Crystal	Space group	Functional	Result
Pd8CuAl2	C2/m	DFT-r2SCAN	interband ε2 (3 eV) 10; interband ε2 (5 eV) 5.0
HfZrSnN	P-6m2	DFT-r2SCAN	interband ε2 (3 eV) 13; interband ε2 (5 eV) 8.7
BaB2C2	P4/mbm	DFT-r2SCAN	interband ε2 (0.5 eV) 5.4; interband ε2 (0.75 eV) 7.3; interband ε2 (1 eV) 12; interband ε2 (1.25 eV) 13; interband ε2 (1.5 eV) 9.3; interband ε2 (2 eV) 4.3
beta-PaH3	-	DFT-r2SCAN	interband ε2 (0.5 eV) 49; interband ε2 (0.75 eV) 27; interband ε2 (1 eV) 22; interband ε2 (1.25 eV) 14; interband ε2 (1.5 eV) 11; interband ε2 (2 eV) 7.3
SrBi3	Pm-3m	r²SCAN+rVV10	interband ε2 (0.5 eV) 70; interband ε2 (0.75 eV) 57; interband ε2 (1 eV) 44; interband ε2 (1.25 eV) 36; interband ε2 (1.5 eV) 33; interband ε2 (2 eV) 16
Ni	R-3m	DFT-r2SCAN	interband ε2 (3 eV) 10; interband ε2 (5 eV) 3.8
NiAgAu2	P4/mmm	DFT-r2SCAN	interband ε2 (0.5 eV) 130; interband ε2 (0.75 eV) 94; interband ε2 (1 eV) 48; interband ε2 (1.25 eV) 29; interband ε2 (1.5 eV) 22; interband ε2 (2 eV) 17
LaNiAsN	P4/nmm	DFT-r2SCAN	interband ε2 (3 eV) 11; interband ε2 (5 eV) 7.5
Y2CoAl4Si2	I4/mmm	DFT-r2SCAN	interband ε2 (0.5 eV) 18; interband ε2 (0.75 eV) 24; interband ε2 (1 eV) 23; interband ε2 (1.25 eV) 23; interband ε2 (1.5 eV) 18; interband ε2 (2 eV) 18
Ca2Pd2Au5In	P4/mbm	DFT-r2SCAN	interband ε2 (0.5 eV) 91; interband ε2 (0.75 eV) 60; interband ε2 (1 eV) 53; interband ε2 (1.25 eV) 27; interband ε2 (1.5 eV) 19; interband ε2 (2 eV) 10
CrIrAl5	P4/mmm	DFT-r2SCAN	interband ε2 (0.5 eV) 33; interband ε2 (0.75 eV) 35; interband ε2 (1 eV) 26; interband ε2 (1.25 eV) 23; interband ε2 (1.5 eV) 24; interband ε2 (2 eV) 20
RhPt2Cu	R-3m	DFT-r2SCAN	interband ε2 (3 eV) 12; interband ε2 (5 eV) 4.4
La2AuAl3	Fmmm	DFT-r2SCAN	interband ε2 (3 eV) 7.9; interband ε2 (5 eV) 9.7
Y2ScPt3Si4	P-4m2	DFT-r2SCAN	interband ε2 (0.5 eV) 56; interband ε2 (0.75 eV) 30; interband ε2 (1 eV) 21; interband ε2 (1.25 eV) 19; interband ε2 (1.5 eV) 19; interband ε2 (2 eV) 18
TaCoNiRh	Pmmm	DFT-r2SCAN	interband ε2 (0.5 eV) 20; interband ε2 (0.75 eV) 22; interband ε2 (1 eV) 23; interband ε2 (1.25 eV) 28; interband ε2 (1.5 eV) 33; interband ε2 (2 eV) 51
CaAu4Ga4	P42/nmc	DFT-r2SCAN	interband ε2 (3 eV) 11; interband ε2 (5 eV) 4.4
Ba2La4As3O2	I4/mmm	r²SCAN+rVV10	interband ε2 (0.5 eV) 16; interband ε2 (0.75 eV) 14; interband ε2 (1 eV) 12; interband ε2 (1.25 eV) 5.0; interband ε2 (1.5 eV) 5.9; interband ε2 (2 eV) 3.5
CeEuCo4Si4	P4/mmm	DFT-r2SCAN	interband ε2 (0.5 eV) 74; interband ε2 (0.75 eV) 44; interband ε2 (1 eV) 32; interband ε2 (1.25 eV) 18; interband ε2 (1.5 eV) 16; interband ε2 (2 eV) 14
YRu3Si7	R-3c	DFT-r2SCAN	interband ε2 (0.5 eV) 75; interband ε2 (0.75 eV) 38; interband ε2 (1 eV) 26; interband ε2 (1.25 eV) 16; interband ε2 (1.5 eV) 12; interband ε2 (2 eV) 13
InTiS2	R-3m	DFT-r2SCAN	interband ε2 (0.5 eV) 22; interband ε2 (0.75 eV) 24; interband ε2 (1 eV) 29; interband ε2 (1.25 eV) 17; interband ε2 (1.5 eV) 12; interband ε2 (2 eV) 10
Cu15Ga	P4/mmm	DFT-r2SCAN	interband ε2 (0.5 eV) 56; interband ε2 (0.75 eV) 26; interband ε2 (1 eV) 13; interband ε2 (1.25 eV) 6.4; interband ε2 (1.5 eV) 3.6; interband ε2 (2 eV) 6.8
ScTi5Fe6	Immm	DFT-r2SCAN	interband ε2 (3 eV) 32; interband ε2 (5 eV) 11
Ca2MgPt2In3	Cm	DFT-r2SCAN	interband ε2 (0.5 eV) 67; interband ε2 (0.75 eV) 34; interband ε2 (1 eV) 30; interband ε2 (1.25 eV) 23; interband ε2 (1.5 eV) 19; interband ε2 (2 eV) 12
In7Sn2Bi3	P2/m	r²SCAN+rVV10	interband ε2 (3 eV) 9.3; interband ε2 (5 eV) 1.8